Simulation summary

formula	space group	theory	remark	ΔH_mix relative to Ba3OS2 (P-3m1) and Sr3OS2 (P-3m1) [meV atom⁻¹]
SrBa5O2S4	C2/m, no. 12	DFT (LDA)	doubtful: it includes the strain energy of another functional's geometry	-0.452